First-principles data

When an adsorbed W monomer on compressively strained Mo(110) (1.5%, biaxial) is calculated with r²SCAN+rVV10 (remark: not checked against measurements), the hopping diffusion barrier E$_{hop}$ along the lowest-barrier direction is 0.707 eV.

When a surface Ti atom (bonded to 8 Si, and to F of the adsorbate; 0.1 Å above the adsorbate-free surface's top heavy atom) beside intact adsorbed SiF4 on bare TiSi$_2$ (001) substrate (C54 phase) (adsorption density 0.64 nm⁻²) is calculated with RPBE ΔSCF on r²SCAN+rVV10 geometries (remark: its lab check passed, but had no case like this; the thin slab distorts; the surface is metastable, as it has a lower form; its calibration, in a metal, may not carry over; a bond of the surface opens), the Ti 2p3/2 binding energy (referenced to the Fermi level, calibrated to one measured line) is 454.18 eV.

When an O atom (of a hydroxyl; neighbours Zn at 2.01 Å (which has 4 O), Ga at 2.09 Å (5 O), In at 2.25 Å (6 O); H at 0.990 Å; 0.99 Å from the defect) at interstitial H (charge -1; as a hydroxyl; nearest metals Zn at 2.4 Å, Ga at 2.4 Å, Ga at 2.5 Å, Ga at 2.6 Å and In at 2.7 Å) in low-density amorphous InGaZnO$_4$ (5.53 g/cm³) is calculated with r²SCAN (remark: not checked against measurements; a learned potential made the glass; metals trap two of the electrons, and in HSE06 such forms are almost never as stable as charge +1; includes a lasting rearrangement of the glass; without the cell's charged background, about 0.2 eV higher per unit of positive charge; with the core hole its sign may differ), the initial-state ΔBE(O 1s) vs. the O mean in the defect-free film is 0.56 eV and the O 1s BE shift (initial state only, same atom, defective minus pristine) is 0.73 eV.

We ran DD-r²SCAN on the F$_{i}$–F$_{C}$ complex in 4H-SiC (lowest-energy configuration for each charge state) (remark: not checked against measurements) and found that its P$_{min}$ (q = +1, E$_F$ at VBM), lowest principal value of the elastic dipole tensor P$_{ij}$ (P > 0 for expansion) is 10.5 eV, its intermediate principal component of the defect elastic dipole in charge state +1, Fermi energy at the valence-band maximum, positive for a defect that expands the host is 13.4 eV and its maximum eigenvalue of the elastic dipole tensor P$_{ij}$ for q = +1 and E$_F$ = E$_{VBM}$ (positive = expansive) is 23.6 eV.

We ran RPBE on P segregant at the O-terminated Cu(111)/SiO$_2$(0001) coincidence interface (SiO$_2$ as α-quartz) (one impurity atom per 0.66 nm², near-coincidence match of 4:1 surface cells, in-plane rotation 0°, misfit accommodated by straining SiO$_2$ 2.8% and 2.8%) (remark: the same calculation in r2SCAN missed its lab check; an idealized interface, with no sites tried inside the SiO2; the conductor would break within itself first; the bare oxygen-rich face may have a lower form) and found that its effect of solute on work of separation, per solute atom, Rice-Wang (positive = cohesion-enhancing, negative = embrittling), Cu-side fracture surface carrying the solute is -0.28 eV.

When Zn$_{11}$Y$_3$ in Immm (r2SCAN-optimized geometry with lattice parameters a < b < c) is calculated with HSE06 + Boltzmann transport with a constant mean free path (remark: the same calculation in r2SCAN missed its lab check), the 295 K Hall concentration (unsigned, from the mean Hall coefficient) is 2.89 ×10²² cm⁻³ and the 295 K Hall mobility per nm of MFP is 1.34 cm² V⁻¹ s⁻¹.

We ran scalar-relativistic LDA on a neutral Fe atom interacting with a neutral Cs atom in vacuum (lowest-lying state found, measured from the free-atom dissociation limit) (remark: not checked against measurements) and found that its two-body interaction energy at 1.3 Å separation is 38.23 eV, its two-body interaction energy at 1.4 Å separation is 23.78 eV, its two-body interaction energy at 1.5 Å separation is 14.48 eV, its two-body interaction energy at 1.6 Å separation is 8.499 eV, its two-body interaction energy at 1.8 Å separation is 2.414 eV and its two-body interaction energy at 2 Å separation is 0.189 eV.

We ran PBE0-D3(BJ)//ωB97X-D3(BJ) on the gas-phase ion-pair formation e⁻ + InMe2I → InMeI⁺ + CH3⁻ + e⁻ (remark: not checked against measurements) and found that its minimum energy thermochemically required for the reaction at 0 K is 9.26 eV.

When Ge-doped polar orthorhombic (Pca2_1) Hf$_{0.5}$Zr$_{0.5}$O$_2$ with Ge on 3.12% of the cation sites and uncompensated vacancies on 3.12% of the O sites (zero stress, single Zr$_{16}$Hf$_{15}$GeO$_{62}$ SQS, single domain, axis 1 ∥ long axis, axis 3 ∥ P (fluorite reference)) is calculated with HSE06 (remark: not checked against measurements), the elastic constant C$_{44}$ is 88 GPa, the elastic constant C$_{55}$ is 80 GPa and the elastic constant C$_{66}$ is 113 GPa.

When wurtzite GaN with 8.33% Li and 8.33% Nb on the cation sublattice (relaxed lattice parameters and positions (zero stress), one Ga$_{40}$Li$_4$Nb$_4$N$_{48}$ SQS, no configurational averaging) is calculated with r²SCAN+rVV10, the effective coordination number around Ga is 3.8, the mean bond distance of Ga to its bonded neighbours is 1.939 angstrom, the effective coordination number around Li is 3.7, the mean bond distance of Li to its bonded neighbours is 2.034 angstrom, the effective coordination number around Nb is 4.0 and the mean bond distance of Nb to its bonded neighbours is 1.959 angstrom.

We ran ωB97M-V//ωB97X-D3(BJ) on the gas-phase dissociation TaCl(OMe)⁺ → Ta(OMe)⁺ + Cl (remark: not checked against measurements; a ground state's spin is unsure) and found that its energy of dissociation at 0 K is 4.76 eV.

When gaseous Ru(MeCp)(dmpd) (name: (2,4-dimethylpentadienyl)(methylcyclopentadienyl)ruthenium) is calculated with binary-encounter-Bethe (BEB) theory on Hartree-Fock orbitals with an ωB97M-V threshold (remark: not checked against measurements; Hartree-Fock's electronic state may differ from DFT's), the maximum of the total ionization cross section σ$_{ion}$(E) for electron collisions is 36.0 Å² and the electron energy E$_{max}$ at peak ionization cross section is 74 eV.

When Ta$_{Al}$ in AlN (lowest-energy configuration for each charge state) is calculated with r²SCAN (remark: not checked against measurements), the minimum principal component of the elastic dipole tensor for q = 0 (positive = expansive) is 3.8 eV, the intermediate eigenvalue of the elastic dipole tensor in charge state 0 (positive for lattice expansion) is 12.7 eV and the maximum eigenvalue of the elastic dipole tensor P$_{ij}$ for q = 0 (positive = expansive) is 12.7 eV.

When the gas-phase reaction W(CO)5(CNMe) → W(CO)4(CNMe) + CO (CNMe: methyl isocyanide) is calculated with CCSD(T)//PBE0-D3(BJ), the DH_298 (bond dissociation enthalpy) is 180.8 kJ/mol.

We ran RPBE//rev-vdW-DF2 on the reaction Ru(cyclo[C(CH2CH3)CCHCHCH])(EtCp)* → Ru(EtCp)* + cyclo[C(CH2CH3)CCHCHCH]* on Ru(10-15) (remark: this method puts whole depositions too far uphill) and found that its reaction energy with each species adsorbed separately is -0.02 eV.

When an H at an O vacancy site in amorphous Ga Zn oxide with Ga and Zn in the atomic ratio 2:1 (Ga–H–Ga bridge in charge state 0, bonds of 1.69 and 1.74 Å, min. H···O separation 2.60 Å) is calculated with r²SCAN (remark: a learned potential made the glass), the Bader atomic charge of H is -0.47 e.

We ran CCSD(T)//ωB97X-D3(BJ) on the dissociative (e,2e) reaction of gas-phase ZnI leading to I⁺ and atomic Zn (remark: not checked against measurements) and found that its minimum energy thermochemically required for the reaction at 0 K is 11.27 eV.

We ran r²SCAN on an O vacancy in amorphous In-Zn oxide (In:Zn = 1:2) (156-atom sample no. 7) (remark: a learned potential made the glass; not checked against measurements) and found that its long-range diffusion barrier relative to the most stable site, q = +2 is 1.11 eV.

When the Vac$_{C}$–O$_{C}$ complex in diamond (C) (charge -2, spin 1, about Cs symmetry, nucleus: C with 4 C at 1.54 to 1.56 Å, 4.42 Å from the atom with the most spin, mean of 2 alike) is calculated with PBEsol on HSE06 geometries, the isotropic ¹³C hyperfine coupling constant is 13.4 MHz, the b(¹³C) (where A∥ = a + 2b) is 1.83 MHz and the net unpaired spin inside the atomic Voronoi polyhedron is 0.029 electrons.

We ran HSE06 on r²SCAN geometries on Si on In's site at the antiphase boundary on (110) in InP in F-43m (after sliding sideways from the ideal structure, charge +1) (remark: not checked against measurements; the reference site may not be converged) and found that its segregation energy at the site closest to the fault plane (negative = bound) is -0.170 eV.

We ran r²SCAN+rVV10 on a free-standing (100) film of 3 cation layers cut from β (C2/m) Ga2O3 (indexed on a 12.2 × 3.0 × 5.8 Å cell, bare) (remark: not checked against measurements) and found that its CN_eff (cation layer 1 from the higher-E$_{vac}$ side) is 4.3, its CN_eff (cation layer 2 from the higher-E$_{vac}$ side) is 4.9 and its CN_eff (cation layer 3 from the higher-E$_{vac}$ side) is 4.5.

When Cr$_{In}$ in bixbyite In$_2$O$_3$ (lowest-energy configuration for each charge state) is calculated with DD-r²SCAN (remark: not checked against measurements), the relaxation volume at charge +1, Fermi level at the top of the valence band is -9.9 Å3 and the relaxation volume in charge state +1 with the Fermi level at the conduction band minimum is -4.2 Å3.

When Na$_{i}$ in zincblende BN (N$_{defect}$ = 1e20 cm^-3, charge state +1, free-carrier scattering omitted) is calculated with r²SCAN + T-matrix and Boltzmann transport (remark: this method missed its lab check on dopants that give free carriers; the defect's scattering is probably a little low), the lattice contribution to the thermal conductivity at 200 K is 579 W/mK, the lattice contribution to the thermal conductivity at 400 K is 247 W/mK and the lattice contribution to the thermal conductivity at 600 K is 203 W/mK.

When F$_2$ on amorphous SiO$_2$ with 4.1 OH/nm² (coverage 0.69 per nm², reacted: split into F (on Si) and OHF (with OH from the surface, unbound), 1 F-F bond opened) is calculated with HSE06-D3//r²SCAN+rVV10 (remark: the same calculation in r2SCAN+rVV10 missed its lab check; one small patch, and a learned potential made the glass; the surface is metastable, as it has a lower form; other products may be lower), the reactive adsorption energy from the gas (negative if exothermic) is -1.95 eV.

We ran r²SCAN on an O atom (bonded to 3 In and 1 Zn; 3.04 Å from the defect) at interstitial H (charge -1; as H on metal; nearest metals In at 1.7 Å, In at 2.2 Å, Zn at 2.3 Å, Zn at 3.4 Å and In at 3.5 Å) in amorphous InGaZnO_x (In/Ga/Zn molar ratio 10/1/1) (remark: not checked against measurements; a learned potential made the glass; usually not the lowest form at this charge; includes a lasting rearrangement of the glass; without the cell's charged background, about 0.2 eV higher per unit of positive charge; with the core hole its sign may differ) and found that its initial-state ΔBE(O 1s) vs. the O mean in the defect-free film is 0.75 eV and its O 1s BE shift (initial state only, same atom, defective minus pristine) is 0.22 eV.

When gaseous RuBr is calculated with ωB97M-V//PBE0-D3(BJ) (remark: spin-orbit coupling is treated only roughly), the ground-state spin multiplicity (2S+1) is 4.

We ran optB88-vdW//r²SCAN+rVV10 on the reaction O-[C3H9Si]* + Hf(NMe2)4 → O-Hf(NMe2)3* + [C3H9Si]NMe2 (Hf(NMe2)4 = tetrakis(dimethylamido)hafnium) at a full inhibitor layer of (dimethylamino)trimethylsilane (bound by SiMe3(NMe2) + H* → SiC3H9* + C2H7N; 2.7 per nm²), less one molecule per cell, on amorphous WO3 with 4.1 OH per nm² (a model of tungsten's native oxide) (1.46 nm² cell) (remark: not checked against measurements; one patch of a glass that a learned potential made) and found that its energy change of reaction from isolated reactants to adsorbed products is -0.10 eV and its reaction energy to the fully separated products, referenced to the separated reactants is -0.84 eV.

We ran transition-state theory on rev-vdW-DF2//r²SCAN+rVV10 on the reaction O-H* + HfCp(NMe2)3 → O-Hf(C5H5)(NMe2)2* + HNMe2 (HfCp(NMe2)3 = (cyclopentadienyl)tris(dimethylamido)hafnium) at a full inhibitor layer of isopropanol (bound by iPrOH + OH* → C3H7O* + H2O; 5.0 per nm²) on amorphous HfO2 with 6.7 OH per nm² (1.19 nm² cell, gas at 10 Pa) (remark: not checked against measurements; a surface atom is drawn up, over an unknown barrier; from a constrained structure, not a true saddle; one patch of a glass that a learned potential made; the final products' energy is unknown; with estimated vibrations) and found that its base-10 logarithm of the per-site net rate in s⁻¹ at 150 °C, assuming no competing reactions is -77.1, its base-10 logarithm of the per-site net rate in s⁻¹ at 250 °C, assuming no competing reactions is -63.7 and its base-10 logarithm of the per-site net rate in s⁻¹ at 350 °C, assuming no competing reactions is -54.7.

When the gas-phase reaction HfCl4 + Si(OOH)(OSiH3)3 → Hf(OOSi(OSiH3)3)Cl3 + HCl (second reactant: a molecular model of a hydroperoxide; surface modeled: silica) is calculated with PBE0-D3(BJ)//ωB97X-D3(BJ) (remark: not checked against measurements; the saddle lies below the separated products; another of the model's groups binds in the highest saddle, which may lie too low), the activation enthalpy at 298 K relative to the separated reactants on the singlet surface is -27.6 kJ/mol.

When polar orthorhombic (Pca21) ZrO2 with Ti on 6.25% of the cation sites ((111) film at +3% biaxial strain, one quasi-random Zr30Ti2O64 cell) is calculated with r²SCAN+rVV10 (remark: the polar phase is strongly distorted), the Born effective charge Z* of Ti (average) is 5.36 e, the Born effective charge Z* of Zr (average) is 5.40 e and the Born effective charge Z* of O (average) is -2.70 e.

We ran HSE06 on r²SCAN geometries on an In atom (bonded to 4 O; to 6 O without the defect; 2.63 Å from the defect) at an O vacancy (charge 0; the missing O was bonded to 1 In and 2 Ga; nearest metals Ga at 1.4 Å, Ga at 1.6 Å, In at 2.6 Å, In at 3.8 Å and In at 3.9 Å) in amorphous indium-gallium oxide (1:1 In:Ga) (remark: such values missed their lab check, which had only other elements; a learned potential made the glass) and found that its ¹¹⁵In NQCC (C_Q) is -456 MHz.

We ran scalar-relativistic r²SCAN on a neutral Mn atom interacting with a neutral Ag atom in vacuum (vs. E$_{cm}$, classical scattering on the repulsive part of V(r), lowest state found) (remark: not checked against measurements) and found that its elastic momentum-transfer cross section Q$_m$ at 100 eV is 4.10 Å², its elastic momentum-transfer cross section Q$_m$ at 300 eV is 2.51 Å², its elastic momentum-transfer cross section Q$_m$ at 1000 eV is 1.39 Å² and its elastic momentum-transfer cross section Q$_m$ at 3000 eV is 0.744 Å².